Simulation summary

| compound | symmetry | case | theory | remark | result |
|---|---|---|---|---|---|
| slab model of the orthorhombic Pca21 HfO2 (001) surface (free-standing, 6 cation layers) | - | c as the polar axis, each termination takes up 1 H2O per cell of area 26 Å², terminations named for their as-cleaved polarity | PBEsol on r²SCAN+rVV10 geometries | the same calculation in r2SCAN+rVV10 missed its lab check; the film left that phase as it relaxed, and what it became depends on the search; rough, as the bare film leaves this phase | adsorption energy per H2O relative to the bare film (negative if favorable) -1.769 eV |
| CH3O adsorbed on Al/Cu-terminated θ-CuAl2(101) | - | - | RPBE//rev-vdW-DF2 | the same calculation in rev-vdW-DF2 missed its lab check | E_form (ref. CH4(g), H2O(g), H2(g)) 0.48 eV |
| organosilicate glass (SiCOH) with CH2 as a quarter of its bridges (modelled as Si32C16O48H32) | - | reaction Si-O + H2S → Si-SH + H-O of one molecule with one Si-O bond, at one 1.62 Å bond picked as typical, with the attacked Si bonded to 4 O, and the leaving O to 2 Si at an angle of 136° to the bond | r²SCAN+rVV10 | the glass is a bond-switching model | ZPE(pre-reaction complex) − ZPE(free molecule) − ZPE(empty glass) 0.10 eV; ΔZPE of reaction (vs. free molecule + bare glass) 0.15 eV |
| pristine Pt(111) | - | ordered monolayer of the sulfonic acid C18H38O3S (R-SO3H → RSO3* + ½ H2, R = octadecyl), Γ = 3.75 molecules nm⁻², 1/cell | rev-vdW-DF2 | this kind of calculation missed its lab check | monolayer height, measured from the uncoated surface's highest atom to the molecules' highest atom with H omitted 18.7 angstrom |
| amorphous GeSe2 | - | reaction Ge-Se + H2O → Ge-OH + H-Se of one molecule with one Ge-Se bond, at one 2.39 Å bond picked as typical, with the attacked Ge bonded to 4 Se, and the leaving Se to 2 Ge at an angle of 78° to the bond | PBE0-D3(BJ) on r²SCAN+rVV10 geometries | not checked against measurements; a learned potential made the glass | energy of the unreacted molecule adjacent to the bond vs. the isolated molecule and guest-free glass -0.38 eV |
| entrance-channel complex of the gas-phase W(CH3)2F4 + Al(CH3)3 → W(CH3)3F3 + Al(CH3)2F exchange reaction | - | calculated as a singlet | PBE0-D3(BJ)//ωB97X-D3(BJ) | not checked against measurements | enthalpy relative to the separated reactants at 298 K -51.3 kJ/mol |
| wet-etch step in which aqueous HF2⁻ breaks the Ti-O bond of the TiO2 cluster model Ti(OH)3-OTi(OH)3 | - | 2 additional explicit H₂O, etchant at 1 mol L⁻¹, path starting with binding of the new group at the metal center | PBE0-D3(BJ)/SMD//B3LYP-D4 | this method missed its lab check; includes the metal's uptake of water; the metal may hold too few waters; forms with a further bridge, which can be much lower, were left out | G(reactant complex) − G(separated reactants) at 25 °C 8.1 kJ/mol; free energy of TS1 (Ti–F formation with H transfer) relative to the isolated reactants at 25 °C 16.2 kJ/mol; ΔG(INT1) at 25 °C relative to separated reactants (scissile bond intact, incoming non-water ligand coordinated to the metal) -27.9 kJ/mol; relative free energy of TS2 at 25 °C (Ti-F bond formation, separated reactants taken as zero) 15.9 kJ/mol; Gibbs free energy change at 25 °C from the separated reactants to the second intermediate, with the bond intact and a new non-water ligand on the metal center -30.0 kJ/mol; Gibbs free energy change from the isolated reactants to transition state 3 (titanium–oxygen bond scission) at 25 °C 16.5 kJ/mol |
| amorphous Al2O3 (bare surface) | - | one impact of a neutral 35 eV Ar atom, incident along the normal, aimed at a point 0.1 Å from the highest Al atom, on a line that passes 0.10 Å from Al 0.5 Å below the top and 1.69 Å from O at the top, slab at 0 K, at the moment of the greatest force on the projectile | r²SCAN+rVV10 on r²SCAN geometries | not checked against measurements; one trajectory, not a mean; a learned potential made the glass | potential energy referenced to the undisturbed surface and a distant projectile 17.54 eV |
| bare AlN(10-10) | - | N atom (bonded to 2 H and N, and to Al of the surface; donating an H bond to N; one of 2 alike) of intact adsorbed N2H4, coverage 1.08 per nm² | HSE06 ΔSCF on r²SCAN+rVV10 geometries | not checked against measurements | chemical shift ΔEb of the nitrogen 1s binding energy relative to nitrogen bonded to 2 hydrogen atoms and to nitrogen in N2H4 vapour 0.64 eV |
| c-BN | - | Mn atom occupying a B lattice site (Mn_B), charge +1, spin 1/2, about D2d symmetry, nucleus: B with 4 N at 1.55 to 1.57 Å, 4.44 Å from the atom with the most spin, mean of 4 alike | r²SCAN on HSE06 geometries | in a test radical the isotropic part was over 25% off the all-electron value | ¹¹B Fermi contact term A_iso 0.42 MHz; b(¹¹B) (A∥ = a + 2b) 0.28 MHz |
| amorphous ternary oxide containing gallium and zinc in a mole ratio of 1 to 5 | - | O atom (neighbours Ga at 1.81 Å (which has 3 O), Zn at 1.93 Å (4 O), Zn at 1.98 Å (4 O); 2.87 Å from the defect) at an O vacancy holding one H (charge +1; as H on metal; the missing O was bonded to 1 Ga and 3 Zn; nearest metals Zn at 1.9 Å, Ga at 2.0 Å, Zn at 2.0 Å, Zn at 2.4 Å and Zn at 3.1 Å) | r2SCAN meta-GGA | such values missed their lab check; a learned potential made the glass | C_Q (e²qQ/h) of ¹⁷O 5.08 MHz; electric field gradient asymmetry parameter 0.13 |
| tetragonal rutile SnO2 | - | Al atom occupying a Sn lattice site (Al_Sn), total magnetic moment 2 μB for q = +1 and 1 μB for q = 0 | HSE06 hybrid DFT | from an extrapolated curve; such barriers missed their lab check, and real ones can be far lower | classical hole trapping barrier from configuration-coordinate potential energy curves, defect charge 0 before capture 0.16 eV; hole capture barrier from Marcus theory (initial charge state 0) 0.15 eV |
| amorphous ternary oxide containing gallium and zinc in a mole ratio of 2 to 1 | - | Ga atom (with a share of the trapped electrons; neighbours O at 1.85, 1.89 and 1.91 Å; nearest metal Ga at 2.44 Å; 1.5 Å from the defect) at an O vacancy (charge 0; the missing O was bonded to 2 Ga and 1 Zn; nearest metals Ga at 1.2 Å, Ga at 1.5 Å, Zn at 2.7 Å, Ga at 3.5 Å and Zn at 3.6 Å) | r2SCAN meta-GGA | not checked against measurements; a learned potential made the glass; includes a lasting rearrangement of the glass; with the core hole its sign may differ | Ga 1s binding energy shift in the initial-state approximation, relative to the Ga mean in the pristine film 0.07 eV; initial-state contribution to the Ga 1s binding energy shift, referenced to the same atom with no defect present 0.16 eV |
| diamond (C) | - | substitutional Ag atom (Ag_C), Q = -2, S = 1/2, point group ~Cs | HSE06 hybrid DFT | - | total spin-up minus spin-down population of the Ag atoms 0.23 electrons; total spin-up minus spin-down population of the C atoms 0.77 electrons |
| amorphous In-Ga-Zn oxide (In:Ga:Zn = 1:2:1) | - | O atom (bonded to 1 In and 2 Ga; 3.02 Å from the defect) at interstitial H (charge -1; as a hydroxyl; nearest metals Ga at 2.4 Å, Zn at 2.6 Å, In at 3.0 Å, Ga at 3.1 Å and Ga at 3.5 Å) | r2SCAN meta-GGA | not checked against measurements; a learned potential made the glass; it may ionize in a larger cell; metals trap two of the electrons, and in HSE06 such forms are almost never as stable as charge +1; without the cell's charged background, about 0.2 eV higher per unit of positive charge; with the core hole its sign may differ | O 1s binding energy shift in the initial-state approximation, relative to the O mean in the pristine film -0.42 eV; initial-state contribution to the O 1s binding energy shift, referenced to the same atom with no defect present -0.11 eV |
| amorphous ternary oxide containing indium and gallium in a mole ratio of 1 to 5 | - | O atom (bonded to 1 In and 2 Ga; 2.34 Å from the defect) at interstitial H (charge +1; as a hydroxyl; nearest metals Ga at 2.4 Å, Ga at 2.5 Å, Ga at 2.6 Å, Ga at 3.0 Å and Ga at 3.4 Å) | HSE06 on r²SCAN geometries | such values missed their lab check; a learned potential made the glass | C_Q (e²qQ/h) of ¹⁷O 6.33 MHz |
| baddeleyite (ZrO2) | - | N–N defect pair (N_O–N_O), charge -1, spin 1/2, on the O site with 4 Zr at a mean 2.21 Å and the O site with 4 Zr at a mean 2.21 Å, about Ci symmetry, nucleus: N with 4 Zr at 2.12 to 2.27 Å, part of the defect and with the most spin, mean of 2 alike | HSE06 hybrid DFT | this charge is never the stable one | Np↑ − Np↓ in the atom's PAW sphere 0.288 electrons |
| 4H-SiC | - | interstitial F (F_i), 4H polytype, charge state +1 | HSE06 hybrid DFT | rough, as an atom is too loosely held to be harmonic | on-site spring constant k_min of fluorine in the most compliant direction 1.4 eV/Å²; on-site IFC of F (intermediate axis) 5.3 eV/Å²; largest eigenvalue of the on-site force-constant matrix of F 42.7 eV/Å² |
| gaseous Ru(PhEt)(cod) | - | name: (1,5-cyclooctadiene)(ethylbenzene)ruthenium | binary-encounter-Bethe (BEB) theory on G0W0 levels//ωB97X-D3(BJ) | not checked against measurements | peak total electron-impact ionisation cross-section 52.1 Å²; peak position of the electron-impact ionization cross section 70 eV |
| amorphous ternary oxide containing gallium and zinc in a mole ratio of 1 to 1 | - | O atom (neighbours Ga at 1.83 Å (which has 4 O), Zn at 1.94 Å (4 O), Zn at 1.99 Å (4 O)), no defects, quench #7 | r2SCAN meta-GGA | not checked against measurements; a learned potential made the glass | O 1s binding energy shift in the initial-state approximation, relative to the O mean in the pristine film -0.26 eV |
| Ti | P63/mmc | free-standing 1.16 nm diameter [2-1-10] nanowire, 18 atoms per repeat | PBEsol on rescaled r²SCAN geometries | partly reconstructed from the ideal cut; a lower magnetic state may have been missed; another spin state competes | Fermi-level DOS per atom 1.48 states/(eV atom) |
| initially bare W(110), then modified (added Cl: 7.1 per nm²) | - | recoil ejection of W from the surface, kick along the outward normal to the W atom, which has 10 W-W and 2 W-Cl bonds to the surface and lies 1.93 Å below the highest atom, 0.85 nm² cell at 0 K, one trajectory after a recoil of 13.18 eV, the departing fragment being the kicked atoms with any ligands that hung on them, less any that have broken away | r²SCAN molecular dynamics | - | total on-site magnetic moment of the departing fragment's atoms at 15.07 fs 0.00 μ_B; total on-site magnetic moment of the departing fragment's atoms at 31.36 fs 0.98 μ_B; total on-site magnetic moment of the departing fragment's atoms at 47.26 fs 2.23 μ_B; total on-site magnetic moment of the departing fragment's atoms at 69.23 fs 3.31 μ_B; total on-site magnetic moment of the departing fragment's atoms at 95 fs 3.84 μ_B; total on-site magnetic moment of the departing fragment's atoms at 121.79 fs 4.06 μ_B |
| Si-terminated (021) surface of C49-TiSi2 containing one Ni-on-Ti point defect at a depth of 4.2 Å | - | b the longest axis and a the shortest | RPBE on rescaled rev-vdW-DF2 geometries | the same calculation in rev-vdW-DF2 missed its lab check on pure metals; the real surface would probably be partly covered by its own adatoms | E_f(Ni_Ti) referenced to solid Ti and FM bulk Ni 2.41 eV; segregation energy E_seg with respect to the same type of site at a depth of 4.5 Å (negative if this site is favoured) 0.07 eV |
| In-Ga-Zn oxide (amorphous, 10:1:1 metal atomic ratio) | - | In atom (bonded to 6 O; 3.82 Å from the defect) at an O vacancy (charge 0; the missing O was bonded to 3 In and 1 Zn; nearest metals In at 2.1 Å, In at 2.1 Å, Zn at 2.6 Å, In at 2.9 Å and Zn at 3.7 Å) | r2SCAN meta-GGA | not checked against measurements; a learned potential made the glass; with the core hole its sign may differ | In 1s binding energy shift in the initial-state approximation, relative to the In mean in the pristine film -0.01 eV; initial-state contribution to the In 1s binding energy shift, referenced to the same atom with no defect present -0.20 eV |